Crystal; Functional; Remark; Forward activation barrier from the adsorbed reactant [eV]
the reaction CH2C* → CH2* + C* on Ru/Si-terminated CsCl-type RuSi(110); rev-vdW-DF2; this method missed its lab check; 2.20